## KMo3Se3(10-10) (P6_3/m)
RPBE results
remark: relaxed again to a volume 11% larger than its try's
E_ads of CO (RPBE): -0.14 eV

## In2AsS(110) (P4/mmm)
RPBE results
E_ads of CO (RPBE): -0.02 eV

## Li2NiSn2(100) (I4_1/amd)
RPBE results
E_ads of CO (RPBE): -1.57 eV

## TlInTe (P3m1), (0001) surface
RPBE results
remark: relaxed again to a c axis 14% longer than its try's
E_ads of CO (RPBE): -0.02 eV

## ScBr(0001) (R-3m)
RPBE results
E_ads of CO (RPBE): -0.01 eV

## CeRhSi2 (Cmcm), (131) surface
RPBE results
E_ads of CO (RPBE): -1.203 eV

## PtSe (P4_2/mmc)
RPBE results
remark: −1.10 eV on another face
E_ads of CO (RPBE): -1.56 eV

## Ni2Ge(010) (Pnma), slab: large
RPBE results
E_ads of CO (RPBE): -1.39 eV